DFT-LDA run on BiCa₂I [R3̄m, no. 166] finished: electron effective mass m* = 0.34 mₑ